First-principles data

Calculations on Ba3YZr2O9 in P-3m1 with DFT-r2SCAN yield a magnetic moment of 0.07 μB/atom.
Calculations on DyP in Fm-3m with DFT-r2SCAN yield an absorption of a small sphere in water (400 to 700 nm) of 12 μm²/μm³ and an absorption of a small sphere in water (700 to 1350 nm) of 4.9 μm²/μm³.
With DFT-r2SCAN, we obtain for Na4Cu2S3 in I41/a a volume of 22.5 Å³/atom.
With DFT-r2SCAN, we obtain for DyFe5P3 in Pnma a mean Bader basin volume (Dy) of 14.6 Å³, a mean Bader basin volume (Fe) of 11.0 Å³ and a mean Bader basin volume (P) of 16.6 Å³.
Calculations on YbSn3 in Pm-3m with DFT-r2SCAN yield a colour CIELAB (L*) of 92, a colour CIELAB (a*) of -2, a colour CIELAB (b*) of 2 and a colour CIELAB (C*) of 3.
Calculations on CrRh2Pd in R-3m with DFT-r2SCAN yield a states at the Fermi level per eV per atom of its element (Cr 3d) of 0.55, a states at the Fermi level per eV per atom of its element (Rh 4d) of 0.86 and a states at the Fermi level per eV per atom of its element (Pd 4d) of 0.92.
Calculations on Ba2RhPd3As4 in P-4m2 with DFT-r2SCAN yield a calculated band gap of 0.00 eV.
Calculations on Ge4Se3S in Pmn21 with DFT-r2SCAN yield a density of 5.03 g/cm³.
Calculations on In2(BF4)F in Cm with r²SCAN+rVV10 yield an energy above hull of 38 meV/atom, a cohesive energy of 4.49 eV/atom and a density of 4.29 g/cm³.
With DFT-r2SCAN, we obtain for La5Ni5Cu2 in C2/m a states at the Fermi level of 0.70 per eV per atom.
With DFT-r2SCAN, we obtain for GdTb(PO4)2 in I-4m2 a site moments without the 4f moments of Tb (Gd) of 6.88 μB.
With r²SCAN+rVV10, we obtain for Rb2Te2 in Pbam an elastic constant (C11) of 25.7 GPa, an elastic constant (C12) of 9.4 GPa, an elastic constant (C13) of 10.9 GPa, an elastic constant (C22) of 29.9 GPa, an elastic constant (C23) of 11.9 GPa and an elastic constant (C33) of 37.6 GPa.
With DFT-r2SCAN, we obtain for La5Ir2AuIn2 in P4/mbm a calculated band gap with spin-orbit coupling of 0.00 eV.
With DFT-r2SCAN, we obtain for TiIrZnGa in F-43m a distance to the next valence band of 0.00 eV.
Calculations on recoil-free γ-ray resonance absorption by ruthenium-99 in K4Ru(NO2)6 in R-3 with DFT-r2SCAN yield an isomer shift against Ru metal (Ru) of -0.36 mm/s, a quadrupole coupling (Ru) of 0.04 mm/s, a field gradient Vzz (Ru) of 0.47 ×10²¹ V/m² and a field gradient's asymmetry (Ru) of 0.00.
With r²SCAN+rVV10, we obtain for Ba2SrLaSe4 in P2/m a states at the Fermi level of 0.27 per eV per atom.